HSE06 gives a (010)-oriented surface of Mg₂BN₂Br in C2/c (film thickness 9.9 Å) a γ_surf of 0.79 J/m2.
HSE06 predicts that a (100)-oriented surface of SnNbHf in I4/mmm (film thickness 4.0 Å) has a calculated bandgap energy of 0.00 eV.
r2SCAN predicts that a (010)-oriented surface of CoFeLa₂CGe₂ in Cm (film thickness 6.0 Å) has a work function φ of 3.46 eV.
PBEsol gives Ag₅Pd in Cmmm a N(E) within ~0.2 eV of EF of 0.271 states/eV per atom.
N12 predicts that Sn substituting for Sb (site 1 of 4) in Al₇P₂AsSb₄ in R3m (1 out of 16) (remark: doubtful: it includes the strain energy of another functional's geometry) has a ΔE_sub of 1.01 eV.
HSE12 predicts that a neutral Ga-on-Al antisite (site 3 of 3) in Ga3Al3As4Sb2 in P3m1 (48-atom cell) has a calculated widest DOS gap near the Fermi level EF of 0.771 eV and a calculated electronic gap between occupied and empty levels of 0.771 eV.
PBEsol gives O substituting for N (site 3 of 6) in Zr4TiCrN6 in P3m1 (1 in 24) a N(E) within ~0.4 eV of EF of 0.321 states/eV per atom, a spin polarization P close to the Fermi level of -10.65 %, a net magnetic moment of the simulation cell (spin only) of 7.76 Bohr magnetons and a largest single-site spin moment (m_max) of 1.877 Bohr magnetons.
vdW-DF2 gives a neutral vacant Fe site in Fe₂HfB₂ in I4/mmm (40-atom cell, chemical potentials of the pure elements) (remark: doubtful: it includes the strain energy of another functional's geometry) a defect formation enthalpy ΔHf of 1.20 eV.